DFT results

## gaseous AlCl3(NMe3), name: trichloro(trimethylamine)aluminium
ωB97M-V//ωB97X-D3(BJ) results
N 2p character of the excess-electron orbital in the fragmented anion: 69 %
H 1s character of the excess-electron orbital in the fragmented anion: 17 %
C 2p character of the excess-electron orbital in the fragmented anion: 8 %
square root of the mean-square radius of the fragmented anion's excess-electron orbital: 1.8 angstrom

## gaseous PMe2(NCO), name: (isocyanato)dimethylphosphine
ωB97M-V//ωB97X-D3(BJ) results
remark: the ion is at best metastable
N 2p character of the excess-electron orbital in the fragmented anion: 39 %
O 2p character of the excess-electron orbital in the fragmented anion: 28 %
P 3p character of the excess-electron orbital in the fragmented anion: 23 %
C 2p character of the excess-electron orbital in the fragmented anion: 7 %
square root of the mean-square radius of the fragmented anion's excess-electron orbital: 2.3 angstrom